1. cubic Ni(557) surface (Fm-3m), unreconstructed, vicinal to (111): RPBE on rescaled PBEsol geometries (remark: not checked against measurements) surface energy σ 1.84 J m⁻² [measured: Ni (Fm-3m): mean surface energy = 1.82 J/m²]
2. tellurantimony (Sb2Te3), Co_i: r2SCAN+rVV10 (remark: this charge state isn't settled) Bader charge on Co for defect charge state q = +1 0.41 e, Bader charge on Co for defect charge state q = -1 -0.09 e